Calculated properties

tetragonal Ta2VMo3 [#123] was studied in DFT (PBEsol), where its volume equals 15.6 Å^3/atom.
triclinic Ba3As3P3N8O6 [#1] was studied in SevenNet-0 (machine-learned potential), where its arithmetic mean of the Voigt and Reuss shear moduli equals 35.86 GPa, its Hill Young's modulus EH equals 91.22 GPa, its highest Γ-point phonon frequency of the simulation cell equals 1103 cm-1, its E_mix (ref. Ba3P6N8O6 and Ba3As6N8O6, both P-3) equals -1.975 meV atom⁻¹, its polycrystalline Poisson's ratio ν (Hill average) equals 0.272 and its polycrystalline P-wave velocity equals 4.971 km/s.
Within rSCAN, trigonal ordered MgS0.5Te0.5 [#156] (biaxial ε∥ = +1.5%, (0001) plane) is found to have an energy relative to the unstrained structure of 2.742 meV atom⁻¹ and an average in-plane normal stress (+ tensile, − compressive) of 1.117 GPa.
tetragonal LaRhAu2 [#139] was studied in vdW-DF-C09, where its formation enthalpy equals -0.55 eV per atom.
rhombohedral Sc5InYN7 [#160] was studied in PET-OMat-S+D3(BJ) (machine-learned potential) (remark: without LO-TO splitting), where its highest Γ-point phonon frequency equals 636 cm-1.
trigonal SnGe4C7 [#156] was studied in PET-OMat-S (machine-learned potential), where its formation enthalpy equals 0.75 eV per atom.
orthorhombic LaGaSi [#47] was studied in hybrid DFT (HSE06), where its volume equals 22.3 Å^3/atom.
Within HSE06+BSE, tetragonal Ca2ScTaO6 [#87] is found to have a ground-state direct-exciton binding energy of 0.422 eV and a refractive index at 589 nm including excitonic effects of 2.193.
Within DFT (PBEsol), hexagonal MoN2 [#194] (ε_[1-100] = +1.6%, uniaxial) is found to have an energy relative to the unstrained structure of 3.173 meV atom⁻¹ and a longitudinal stress in uniaxial tension (+) or compression (−) of 7.241 GPa.
Within LDA+SOC, tetragonal Ti2Mg [#139] is found to have a density of states N(E) averaged over approximately EF ± 0.2 eV of 0.624 states/eV per atom and an average electron speed at the Fermi level of 2.700 10⁵ m/s.
Within DD-PBE0+SOC, monoclinic SnBr2 [#12] (ε_[100] = -0.75%, uniaxial) is found to have a computed electronic band gap of 2.62 eV. Experiment gives unstrained SnBr2 (Pnma) a band gap of 3.4 eV.
monoclinic ordered CuBr1.5Cl0.5 [#6] was studied in HSE06+D3(BJ), where its total magnetic moment per atom equals 0.33 μB/atom.